Computed values

With PBEsol, we obtain for cubic ZnIrCrTi(110) surface [F4̄3m, cubic] (film thickness 4.3 Å) an average nearest-neighbor distance of 2.488 Å, a height difference between the highest and lowest nuclei in the film of 2.543 Å and a minimum interatomic distance of 2.457 Å.
Calculations on the (10-10) surface of YPd2Sb [P63/mmc] (11.7 Å film) with r2SCAN yield an average nearest-neighbor distance of 2.727 Å, a height difference between the highest and lowest nuclei in the film of 10.06 Å and a minimum interatomic distance of 2.622 Å.